First-principles data

r²SCAN+rVV10 run on H/GaN(0001) (adsorbed H outside the reacting site, 1 Mg atom in the nearest like top-layer site not bonded to it), reaction NH2* + H* → NH3(g) (recombinative desorption) at two neighbouring top atoms (Ga-NH2 and Ga-H), H on three top atoms in four, 1.05 nm² cell (remark: the surface rearranged as it relaxed) finished: zero-point energy difference between transition state and initial state = -0.09 eV, ZPE(separated products) − ZPE(initial state) = 0.03 eV